First-principles data

Formula & Symmetry & System & Theory & Remark & Result \\
\hline
amorphous In-Ga-Zn oxide (In:Ga:Zn = 4:2:3) & - & Zn atom (neighbours O at 1.87, 1.96, 1.99 and 2.13 Å; nearest metal Zn at 3.12 Å), defect-free, quenched sample 6 & r²SCAN ΔSCF & not checked against measurements; a learned potential made the glass & core-level Zn 2p binding-energy shift (relative to its element's mean in the defect-free film) 0.24 eV \\
4H-silicon carbide & P6$_{3}$mc, No. 186 & substitutional Pt impurity at the C site, 4H polytype, quasicubic carbon site, +2 charge state, defect density 1 × 10²⁰ cm⁻³, without phonon-electron scattering, orientational average & HSE06 (partly with r²SCAN force constants) + T-matrix and Boltzmann transport & the same calculation in r2SCAN missed its lab check on dopants that give free carriers; the defect's scattering is probably a little low; from a small supercell, whose images affect the defect strongly & lattice thermal conductivity at 300 K (with only the defect's force-constant change) 241 W/(m K) \\
cubic indium(III) phosphide & F$\bar{4}$3m, No. 216 & substitutional Cl impurity at the P site, defects of charge +2 at 1 × 10²⁰ cm⁻³, no scattering by free electrons or holes & PBEsol (partly with r²SCAN force constants) + T-matrix and Boltzmann transport & the same calculation in r2SCAN missed its lab check on dopants that give free carriers; the defect's scattering is probably a little low & lattice thermal conductivity at 200 K 26.0 W/(m K); lattice thermal conductivity at 400 K 14.6 W/(m K); lattice thermal conductivity at 600 K 10.1 W/(m K) \\
free-standing h-BN monolayer with one B vacancy and one Na adatom, at 6% biaxial tensile strain & - & - & r²SCAN+rVV10 & this method missed its lab check & binding energy (at its deepest site, against the free atom, positive if bound) 3.96 eV; energy relative to the free atom (at the transition state for passing through) -2.42 eV; energy relative to bulk Na (at its deepest site) -2.82 eV; energy relative to bulk Na (at the transition state for passing through) -1.29 eV; energy relative to an adatom on the pristine sheet (at its deepest site) -3.81 eV; energy relative to an adatom on the pristine sheet (at the transition state for passing through) -2.28 eV \\
alpha-quartz silicon dioxide & P3$_{2}$21, No. 154 & interstitial O, total magnetic moment 0 μB for q = 0 and 1 μB for q = -1 & DD-r²SCAN + one-dimensional multiphonon theory with HSE06 coupling & a lower electronic state was found; one vibration describes it poorly; other routes probably dominate; such values missed their lab check badly, and real capture can be far faster & direct multiphonon capture cross-section at 300 K (electron capture at charge 0) 4.8e-20 cm²; direct multiphonon capture cross-section at 300 K (hole capture at charge -1) 2e-17 cm² \\
gaseous Ta(NH2) & - & name: amidotantalum & ωB97M-V//ωB97X-D3(BJ) & not checked against measurements; not a one-electron transition, so may not be a spectrum's first strong band & vertical ionization energy 7.05 eV \\
gaseous C2H⁻ & - & singlet, anion of: ethynyl radical & ωB97X-D3(BJ) & - & harmonic wavenumber (mode 1 of 4 in ascending order) 575 cm-1; harmonic wavenumber (mode 2 of 4 in ascending order) 575 cm-1; harmonic wavenumber (mode 3 of 4 in ascending order) 1934 cm-1; harmonic wavenumber (mode 4 of 4 in ascending order) 3394 cm-1 \\
tungsten carbide (WC) & P$\bar{6}$m2, No. 187 & isolated 1.77 nm thick (10$\bar{1}$0) slab, 14 atomic planes, asymmetric terminations, upper face ending in C, 300 K, conduction in the [0001] direction, site-projected within atomic spheres & r2SCAN meta-GGA & magnetic here, unlike the bulk, perhaps spuriously; functionals differ widely on its moments; another spin state competes & share of the ballistic conductance (layer 13 from the top, C) 2.9 %; share of the ballistic conductance (layer 14 from the top, W) 44.1 % \\
aqueous-phase scission of the silicon–oxygen bond in Si(OH)$_{3}$-OSiH$_{3}$ (a molecular model for SiO$_{2}$) by the F⁻ ion & - & 2 extra explicit H2O, [etchant] = 1 M, associative pathway & ωB97M-V/C-PCM//B3LYP-D4 & this method missed its lab check & Gibbs energy barrier at 25 °C (largest rise from the reactants or any minimum reached first) 49.3 kJ/mol; log10 of the Eyring rate per bond in s⁻¹ (25 °C, 1 mol/L of etchant) 4.2 \\
zinc-blende gallium(III) phosphide & - & vacancy on the Ga sublattice, charge -1, spin 1, about C3v symmetry, nucleus: Ga with 4 P at 2.33 to 2.39 Å, 4.44 Å from the atom with the most spin, mean of 3 alike & DD-PBE0 on HSE06 geometries & - & net spin on the atom (in its Voronoi cell) 0.005 electrons \\
hydroxylated ($\bar{1}$11) face of monoclinic-phase HfO$_{2}$ bearing 2.3 terminal and 2.3 bridging OH groups per square nanometer & - & N atom (in C8H25N4Sn; bonded to 2 C and Sn, and to Hf of the surface; one of 2 alike) of reacted Sn(NMe2)4 (turned into C8H25N4Sn (with H from the slab, on Hf and O)), at a coverage of 0.76/nm² & r²SCAN on r²SCAN+rVV10 geometries & other products may be lower & Bader charge of N (ground state) -1.24 e; Bader charge of N (with the core hole, counting its charge) -1.19 e; adsorbate's gain of Bader electrons with the core hole (which overstates the charge transfer) 0.23; range of the initial-state N 1s shifts over the like atoms (highest less lowest) 0.27 eV \\
5-atom Co cluster on θ-TaN(0001) terminated by one monolayer of NH in the next N positions & - & unreacted on the surface & DFT (PBEsol) & the same calculation in r2SCAN+rVV10 missed its lab check; rests on an intact structure that is metastable against reacting with the surface; an idealized termination; the flat form isn't level & energy of the heaped or upright form less the flat-lying form -3.99 eV \\
interstitial H near the interface of amorphous HfO2 on amorphous InGaZnO4 & - & 0.5 Å into the amorphous HfO2 from interface 1, bonded to 1 O at charge +1, bonded to 1 In + 1 Zn at charge -1, Fermi level at the VBM of amorphous InGaZnO4, against H2 molecules & HSE06 hybrid DFT & one site in one model; not checked against measurements & formation energy (charge +1) -3.36 eV; formation energy (charge -1) 4.37 eV \\
Si-site-doped SiGe (F-43m) with 7.3×10²⁰ P atoms per cm³ (3.12% of that sublattice) & - & atomically ordered alloy, regular array of charge-neutral dopants, local symmetry -43m, undoped lattice constants from r2SCAN & r2SCAN meta-GGA & not checked against measurements & mean nearest-neighbor distance of P 2.417 Å; displacement of P from the lattice site 0.00 Å; mean nearest-neighbor distance of the replaced atom in the undoped host 2.402 Å \\
gaseous AlMe2I & - & name: iododimethylaluminium & binary-encounter-Bethe (BEB) theory on Hartree-Fock orbitals with an ωB97M-V threshold & not checked against measurements & total electron-impact ionization cross section at 10 eV 0.141 Å²; total electron-impact ionization cross section at 12 eV 1.16 Å²; total electron-impact ionization cross section at 15 eV 3.10 Å²; total electron-impact ionization cross section at 20 eV 6.78 Å²; total electron-impact ionization cross section at 30 eV 11.1 Å²; total electron-impact ionization cross section at 50 eV 14.0 Å² \\
surface reaction HCOOH_ads → HCOO_ads + H_ads on Mo(110) with 7.1 × 10¹⁴ cm⁻² of preadsorbed F & - & surface cell area 1.12 nm² & harmonic transition-state theory on optB88-vdW//rev-vdW-DF2 & the same calculation in rev-vdW-DF2 missed its lab check on clean surfaces' barriers; the layer rearranges into a higher form than its reference, and a lower one may exist; further bonds break past the saddle & log10 of the forward rate constant in s⁻¹ (200 °C) 6.7; log10 of the forward rate constant in s⁻¹ (300 °C) 7.9; log10 of the forward rate constant in s⁻¹ (400 °C) 8.7; log10 of the backward rate constant in s⁻¹ (300 °C, per site at unit coverages) 0.4 \\
the gas-phase reaction BiI3 + H2O → BiI2(OH) + HI & - & - & ωB97M(2)//ωB97M-V & not checked against measurements; the saddle lies below the separated products; the barrier from the reactants' complex may be much higher & activation enthalpy at 298 K (one step, from separated reactants) 77.6 kJ/mol \\
bare Ru(0001) & - & reaction HfCp(OMe)3 → C8H13HfO3* + H* (by C-H scission; HfCp(OMe)3 = (cyclopentadienyl)trimethoxohafnium), 1.01 nm² cell & rev-vdW-DF2//r²SCAN+rVV10 & not checked against measurements & reaction energy (from the separated reactants to the adsorbed products) -2.43 eV \\
monoclinic (P21/c) Hf0.5Zr0.5O2 with Ce on 6.25% of the cation sites & - & clamped to the polar phase's (111) plane at -1% biaxial strain, in its own lowest orientation, one quasi-random Hf15Zr15Ce2O64 cell & r²SCAN+rVV10 & the monoclinic phase is strongly distorted & density 7.881 g/cm³; effective polar phonon frequency 270 cm-1 \\
La$_{3}$Pd$_{5}$Si & Imma, No. 74 & r2SCAN-optimized geometry with lattice parameters a < c < b & HSE06 + Boltzmann transport with a constant mean free path & the same calculation in r2SCAN missed its lab check & ordinary weak-field Hall coefficient at 295 K (negative if electron-like) (field along a) -6.49 ×10⁻¹⁰ m³/C; ordinary weak-field Hall coefficient at 295 K (negative if electron-like) (field along b) -6.96 ×10⁻¹⁰ m³/C; ordinary weak-field Hall coefficient at 295 K (negative if electron-like) (field along c) -4.31 ×10⁻¹⁰ m³/C; ordinary weak-field Hall coefficient at 295 K (negative if electron-like) (averaged over directions) -5.92 ×10⁻¹⁰ m³/C \\
bare Cu(111) slab & - & Al atom (bonded to F and 2 C, and to 2 Cu of the surface) of intact adsorbed AlMe2F, at a coverage of 1.14/nm² & r²SCAN on r²SCAN+rVV10 geometries & - & Bader charge of Al (ground state) 2.25 e; Bader charge of Al (with the core hole, counting its charge) 1.92 e; adsorbate's gain of Bader electrons with the core hole (which overstates the charge transfer) 0.98 \\
gas-phase ion-pair formation e⁻ + VO(OMe)2 → V(OMe)2⁺ + O⁻ + e⁻ & - & - & r²SCAN-D4//ωB97X-D3(BJ) & not checked against measurements & thermochemical threshold energy at 0 K 12.09 eV \\
hydroxylated α-Al$_{2}$O$_{3}$ (0001) facet with bridge-bonded OH at a surface concentration of 15.3/nm² & - & C atom (in C6H17HfN2O; bonded to 3 H and N; one of 2 alike) of the adsorbed product of the step O-Hf(NEtMe)3* + H2O → O-Hf(NEtMe)2(OH)* + HNEtMe (earlier: Hf(NEtMe)4 binds at O-H and loses NEtMe as HNEtMe), at a coverage of 0.73/nm² & PBEsol ΔSCF on r²SCAN+rVV10 geometries & its lab check passed, but had no case like this; the product may have lower forms & core-level C 1s binding energy (from the vacuum level of the adsorbate-free surface, calibrated to one measured line) 289.46 eV \\
gas-phase reaction GeCl3(NEt2) → GeCl3 + NEt2 & - & - & a collision-limit estimate on ωB97M-V//PBE0-D3(BJ) & not checked against measurements & log10 of an upper bound on the high-pressure rate constant in s⁻¹ (200 °C) -12.6; log10 of an upper bound on the high-pressure rate constant in s⁻¹ (300 °C) -6.9; log10 of an upper bound on the high-pressure rate constant in s⁻¹ (400 °C) -3.0 \\